| compound | space group | system | functional | remark | ionization potential [eV] | observed |
|---|---|---|---|---|---|---|
| monoclinic Cu2HfS3(0 1 0) slab | P2_1/m | slab thickness = 7.3 Å | optB88-vdW | - | 5.40 | - |
| orthorhombic BaO6Cl2(0 1 0) slab | Fdd2 | slab thickness = 6.7 Å | GGA-PBEsol | - | 7.27 | - |
| tetragonal Li2BaGeO4(1 0 0) slab | I-42m | slab thickness = 10.8 Å | BEEF-vdW | - | 6.06 | - |
| rhombohedral Sn2O3 | R-3 | isolated sheet, 1 ML | r2SCAN+rVV10 | - | 5.90 | - |
| rhombohedral MgY2GeO6(11-20) slab | R-3 | slab thickness = 5.4 Å | r²SCAN | - | 6.47 | - |
| monoclinic RhTeCl | C2/m | isolated sheet, 2 ML | r2SCAN+D3(BJ) | - | 5.56 | - |
| h-BN | - | isolated sheet, 3 ML | HSEsol | - | 6.68 | - |
| orthorhombic CuGeO3 | Pmma | sheet, 1 layer | LDA+U | not the ground state | 7.14 | - |
| rhombohedral GaTe | R-3m | isolated sheet, 2 ML | rVV10 | - | 5.00 | GaTe (C2/m): ionisation energy 4.95 eV |
| monoclinic Si2CGe(1 0 0) slab | C2 | slab thickness = 6.9 Å | rMS-RPBEl | - | 4.83 | - |
| orthorhombic ordered W0.5Mo0.5S1.5Se0.5 | Pmc2_1 | isolated sheet, 3 ML | r2SCAN+D3(BJ) | doubtful | 5.81 | - |
| monoclinic LaTl5Te4(1 0 0) slab | C2/m | slab thickness = 9.9 Å | HSE12 | - | 4.39 | - |